Computed values

Q: What does r²SCAN+rVV10 give for a rearranged form of bare β-Ga2O3(010), after adsorbing 5.1 HF per nm² (1.37 nm² cell) (remark: a rebuilt layer, which a real surface needn't reach; from a provisional projection)?
A: The baseline mean ICOHP per surviving O–Ga back bond, prior to modification, surface O that goes on to bond 1 added H is -5.88 eV and the mean ICOHP per intact O–Ga back bond in the modified surface, surface O carrying 1 added H is -5.37 eV.